Formula	System	Method	Remark	Initial-state O 1s binding-energy shift (relative to its element's mean in the defect-free film) [eV]	Initial-state O 1s binding-energy shift (relative to the same atom without the defect) [eV]
amorphous InGaZnO4 (cooled at 3 K/ps)	O atom (bonded to 2 Ga and 1 Zn; 2.61 Å from the defect) at interstitial H (charge -1; as H on metal; nearest metals Zn at 1.8 Å, Zn at 2.0 Å, Ga at 2.0 Å, Ga at 2.8 Å and Zn at 3.1 Å)	r2SCAN meta-GGA	not checked against measurements; a learned potential made the glass; usually not the lowest form at this charge; without the cell's charged background, about 0.2 eV higher per unit of positive charge; with the core hole its sign may differ	-0.21	-0.25